DFT results

C4H6CuO6 (space group P21/c) by r2SCAN+rVV10 => mean Bader atomic volume of copper 9.4 Å³, mean Bader atomic volume of hydrogen 4.3 Å³, mean Bader atomic volume of carbon 6.3 Å³, mean Bader atomic volume of oxygen 14.7 Å³
ScAuZn (space group P-6m2) by DFT-r2SCAN => Au–Zn nearest-neighbor distance 2.56 Å, Sc–Au nearest-neighbor distance 3.01 Å
Mg3Co2P2 (space group Cmcm, No. 63) by DFT-r2SCAN => mean atomic volume 14.4 A^3/atom
CrVO3 (space group P1, No. 1) by r2SCAN+U => Cr 3d electron count per atom (filled states) 4.1, band center ε_3d − E_VBM of occupied Cr states -3.19 eV, V 3d electron count per atom (filled states) 3.1, band center ε_3d − E_VBM of occupied V states -2.51 eV, O 2p electron count per atom (filled states) 5.0, band center ε_2p − E_VBM of occupied O states -4.67 eV
ScVO2(SeO3)2 (space group P2_1/c, No. 14) by DFT-r2SCAN => V–O nearest-neighbor distance 1.64 Å, Se–O nearest-neighbor distance 1.67 Å, Sc–O nearest-neighbor distance 2.00 Å
Hf3VZn8 (space group R3m) by DFT-r2SCAN => PDOS(EF) of hafnium 5d orbitals per eV per atom of Hf 0.70, PDOS(EF) of vanadium 3d orbitals per eV per atom of V 0.46, PDOS(EF) of zinc 3d orbitals per eV per atom of Zn 0.011
ordered W0.875Mo0.125 (space group Im-3m, No. 229) by DFT-r2SCAN => volume-normalized absorption cross section of a small nanosphere in water (400–700 nm) 10 μm²/μm³, volume-normalized absorption cross section of a small nanosphere in water (700–1350 nm) 5.5 μm²/μm³
Sr2ZrTe4 (space group Pbam, No. 55) by r2SCAN+rVV10 => average net Bader charge per Sr atom 1.47 e, average net Bader charge per Zr atom 1.88 e, average net Bader charge per Te atom -1.21 e
MnNi3Ge2 (space group P6_3/mmc, No. 194) by DFT-r2SCAN => PDOS(EF) of manganese 3d orbitals per eV per atom of Mn 0.52, PDOS(EF) of nickel 3d orbitals per eV per atom of Ni 0.61, PDOS(EF) of germanium 4s orbitals per eV per atom of Ge 0.088, PDOS(EF) of germanium 4p orbitals per eV per atom of Ge 0.29
Bi3Mn2O7 (space group P21) by r2SCAN+U => heat of formation -1.57 eV/atom
HoPt2Si (space group Pnma, No. 62) by DFT-r2SCAN => (ρλ)_max (worst transport axis) 36.2 ×10⁻¹⁶ Ω m²
Ni5Al3 (space group Pbam, No. 55) by DFT-r2SCAN => average net Bader charge per Ni atom -1.17 e, average net Bader charge per Al atom 1.95 e